Simulation summary

orthorhombic As2GaK2Na (No. 72), biaxially strained by -3% in the (001) plane
functional: WC
remark: doubtful
hole mass (harmonic mean over directions): 0.384 m_e

rhombohedral ordered In0.75Al0.25P0.5As0.5 (No. 160)
functional: GGA-PBE
hole mass (harmonic mean over directions): 0.085 m_e

Ga2SeS (P-6m2)
functional: PBE+D3(BJ)
hole mass (harmonic mean over directions): 0.297 m_e

MoS2, two-dimensional (2D) nanosheet, uniaxially strained by +3% along a shortest lattice vector
functional: GGA-PBE
hole mass (harmonic mean over directions): 2.405 m_e
energy relative to the unstrained cell: 8.910 meV/atom
uniaxial stress, positive in tension: 3.260 N/m

zinc-blende BrCu, biaxially strained by +1% in the (111) plane
functional: GGA-PBE
hole mass (harmonic mean over directions): 0.419 m_e
energy relative to the unstrained cell: 0.662 meV/atom
experimental value: unstrained BrCu (F-43m): hole mass 1.4 m_e (from emission band temperature shift, exciton-electron collision emission)

orthorhombic CLi (No. 71), +3% (010) biaxial strain, out-of-plane dimension fixed
functional: GLLB-SC
remark: doubtful: the differences between the cells may be largely numerical noise or rounding
hole mass (harmonic mean over directions): 1.831 m_e

rhombohedral AlLaO6Sc2 (No. 146), under 3 GPa
functional: DFT-LDA
hole mass (harmonic mean over directions): 1.959 m_e

orthorhombic NbO6ScSr2 (No. 38), +3% (010) biaxial strain, out-of-plane dimension fixed
functional: GGA-PBEsol
remark: doubtful
hole mass (harmonic mean over directions): 1.528 m_e
energy relative to the unstrained cell: 20.93 meV/atom

tetragonal O5TiW (No. 107)
functional: GGA-PBE
remark: doubtful
hole mass (harmonic mean over directions): 1.433 m_e

orthorhombic CdClHgP (No. 25)
functional: GGA-PBE
remark: doubtful
hole mass (harmonic mean over directions): 0.490 m_e

Zn4SnSiO8 (C2/m)
functional: GGA-PBEsol
remark: doubtful
hole mass (harmonic mean over directions): 1.488 m_e

Ga5AlP2As4 (R3)
functional: GGA-PBE
hole mass (harmonic mean over directions): 0.149 m_e